DFT results

Formula	Space group	Case	Functional	Remark	ΔE_f [eV]
Ga4Al3As7	C2, no. 5	neutral Al-site vacancy (site 2 of 2), 56 atoms per supercell, pure elements as reference	r²SCAN+rVV10	doubtful: it includes the strain energy of another functional's geometry	4.4
Fe2Co3Ge	P-3m1, no. 164	neutral Co antisite on the Fe site, 36 atoms per supercell, pure elements as reference	GAM	doubtful: it includes the strain energy of another functional's geometry	0.5
Hg6SSe5	Cm	neutral Se interstitial, 24-atom cell, from the pure elements	DFT-HSE06	doubtful: it includes the strain energy of another functional's geometry	1.3
Zr2V3Pt	P6_3/mmc, no. 194	neutral vanadium antisite on the Zr site, 36 atoms per supercell, pure elements as reference	BEEF-vdW	doubtful: it includes the strain energy of another functional's geometry	1.0
BaMg4Ge2Si	P4/mmm, no. 123	neutral native Ge interstitial, 32 atoms per supercell, pure elements as reference	DFT-PBEsol	-	0.9
As	P-3m1	neutral As vacancy, 36-atom cell, from the pure elements	OFR2	doubtful: it includes the strain energy of another functional's geometry	1.8
Sc2AsSe	P4/mmm, no. 123	neutral As antisite on the Sc site (next to 4 As and 2 Se), 32 atoms per supercell, pure elements as reference	DFT (LDA)	doubtful: it includes the strain energy of another functional's geometry	4.4
BaCu4As2	R-3m, no. 166	neutral Cu-site vacancy (13-fold site), 28 atoms per supercell, pure elements as reference	MACE-MPA-0 (machine-learned potential)	-	0.1
Sr3La4O9	R3, no. 146	neutral Sr antisite on the La site (site 2 of 4), 32 atoms per supercell, pure elements as reference	DFT-HSE06	doubtful: it includes the strain energy of another functional's geometry	4.6
IrInO4	P2/c	neutral Ir vacancy, 24-atom cell, from the pure elements	AM05	doubtful: it includes the strain energy of another functional's geometry	5.7
Zn3Ga2Si3N8	Cmm2, no. 35	neutral Zn antisite on the Ga site (next to 2 N), 32 atoms per supercell, pure elements as reference	r²SCAN+D4	doubtful	1.3
ScHfZr6	Amm2, no. 38	neutral Sc-site vacancy, 32 atoms per supercell, pure elements as reference	DFT-PBEsol	-	2.6
ordered Rb0.5K0.5CdAs	P-3m1, no. 164	neutral Rb-site vacancy, 24 atoms per supercell, pure elements as reference	DFT-r2SCAN	-	2.3
Ti10AuSb5	C2, no. 5	neutral Sb-site vacancy (next to 10 Ti), 32 atoms per supercell, pure elements as reference	optPBE-vdW	doubtful: it includes the strain energy of another functional's geometry	3.6
PdSn2	Fm-3m, no. 225	neutral Sn-site vacancy, palladium-rich, 24 atoms/cell	MACE-MPA-0 (machine-learned potential)	-	0.4
Fe3PdNi4	Pmma, no. 51	neutral Fe-site vacancy (site 2 of 3), 32 atoms per supercell, pure elements as reference	DFT-PBEsol	-	1.9
SrNi2Al9	P6/mmm, no. 191	neutral Al-site vacancy (10-fold site), 24 atoms per supercell, pure elements as reference	DFT-r2SCAN	-	1.0
Hf3P	Cmcm, no. 63	neutral Hf-site vacancy (10-fold site), hafnium-rich, 24 atoms/cell	DFT-PBEsol	-	3.0
TaCu3	P4/mmm, no. 123	neutral Cu-site vacancy (13-fold site), copper-rich, 32 atoms/cell	rMS-RPBEl	doubtful: it includes the strain energy of another functional's geometry	1.4
MnTi3C2As2	P3m1, no. 156	neutral Mn antisite on the As site (next to 6 Ti), 32 atoms per supercell, pure elements as reference	DFT-PBEsol	-	3.4
ordered Mg0.25Cd0.5Zn0.25O	P2/m, no. 10	neutral Cd antisite on the Zn site, 32 atoms per supercell, pure elements as reference	DFT (LDA)	doubtful: it includes the strain energy of another functional's geometry	0.7
YCuSi	P4/nmm, no. 129	neutral Y-site vacancy, 24 atoms per supercell, pure elements as reference	DFT (LDA)	doubtful: it includes the strain energy of another functional's geometry	4.2
Sn2Si6C7Ge	Cm	neutral Si vacancy (site 6 of 6), 32-atom cell, from the pure elements	DFT-HSE06	doubtful: it includes the strain energy of another functional's geometry	5.9
HgZn3SSe3	P1	neutral Se interstitial, 32-atom cell, from the pure elements	DFT-PBEsol	-	1.9
Sr3ScTa2O9	P-3m1, no. 164	neutral Sc antisite on the Sr site (site 1 of 2), 30 atoms per supercell, pure elements as reference	DFT-HSE06	doubtful: it includes the strain energy of another functional's geometry	3.5
Ca3InNSb2	Immm, no. 71	neutral Sb antisite on the In site, 35 atoms per supercell, pure elements as reference	OFR2	doubtful: it includes the strain energy of another functional's geometry	0.5
Pd5Ag2Te	I4mm, no. 107	neutral Te-site vacancy, 32 atoms per supercell, pure elements as reference	optB88-vdW	doubtful: it includes the strain energy of another functional's geometry	1.4
ZrTa3C4	I4/mmm	neutral Zr vacancy, 32-atom cell, from the pure elements	DFT-PBEsol	doubtful	5.6
Cu6NbO8	Fm-3m	neutral Cu vacancy, 30-atom cell, from the pure elements	DFT-HSE06	doubtful: it includes the strain energy of another functional's geometry	-0.1
CoAl6Si2	P31m	neutral Si vacancy, 27-atom cell, from the pure elements	vdW-DF2	doubtful: it includes the strain energy of another functional's geometry	0.3
TaSn3S8	P-3m1, no. 164	neutral Ta antisite on the Sn site (site 1 of 2), 36 atoms per supercell, pure elements as reference	rVV10	-	-1.8
Y3TaPd12	P4/mmm	neutral Pd vacancy (site 1 of 5), 32-atom cell, from the pure elements	DFT-r2SCAN	-	1.8